DFT results

[DFT-r2SCAN] MgAuF6 in C2/c: Au-site Vzz = -29.6 ×10²¹ V/m², gold electric field gradient (EFG) asymmetry parameter = 0.03
[DFT-r2SCAN] Sr2Ca5Ni2 in Cmce, #64: Sr-site Vzz = -2.05 ×10²¹ V/m², strontium electric field gradient (EFG) asymmetry parameter = 0.20, absolute value of eQV_zz/h at the strontium nucleus = 15.1 MHz, position of the highest-frequency peak in the strontium NQR spectrum = 2.51 MHz, Ni-site Vzz = -0.70 ×10²¹ V/m², nickel electric field gradient (EFG) asymmetry parameter = 0.30
[DFT-r2SCAN] Na2PdAuIn4 in Amm2, #38: Au-site Vzz = 20.0 ×10²¹ V/m², gold electric field gradient (EFG) asymmetry parameter = 0.14
[DFT-r2SCAN] AmPt6B2 in P6/mmm, #191: Pt-site Vzz = 18.2 ×10²¹ V/m², platinum electric field gradient (EFG) asymmetry parameter = 0.03, B-site Vzz = -0.14 ×10²¹ V/m², boron electric field gradient (EFG) asymmetry parameter = 0.05, absolute value of eQV_zz/h at the boron nucleus = 0.142 MHz, position of the highest-frequency peak in the boron NQR spectrum = 0.071 MHz